monoclinic HfO2 in P21/c, Sn on Hf's site next to interstitial N, in its lowest form at each charge; HSE06 (remark: not checked against measurements); lowest principal value of the elastic dipole (positive if it expands the crystal) (charge -3, Fermi level at the valence band top): -1.7 eV; middle principal value of the elastic dipole (positive if it expands the crystal) (charge -3, Fermi level at the valence band top): 4.7 eV; highest principal value of the elastic dipole (positive if it expands the crystal) (charge -3, Fermi level at the valence band top): 19.5 eV